DFT results

[HSE06+D3] C14 Laves phase NbFe2 (space group No. 194): magnetic moment = 1.65 Bohr magnetons per atom
[r2SCAN0] Rh3 Th7 (space group No. 186): magnetic moment = 0.00 Bohr magnetons per atom
[optB86b-vdW] hexagonal NiS: magnetic moment = 0.00 Bohr magnetons per atom
[B3LYP] Co3 Lu1 (space group No. 166): magnetic moment = 1.04 Bohr magnetons per atom
[rVV10] GdRh2Si2 (space group I4/mmm) (remark: in its own antiferromagnetic order): magnetic moment = 0.00 Bohr magnetons per atom
[r2SCAN-L] UB4 (space group P4/mbm): magnetic moment = 0.00 Bohr magnetons per atom
[r2SCAN+U] brownmillerite-type Sr2Co2O5 (space group No. 46): magnetic moment = 0.22 Bohr magnetons per atom
[DFT-HSE06] Ni2HfGa (space group Fm-3m): magnetic moment = 0.10 Bohr magnetons per atom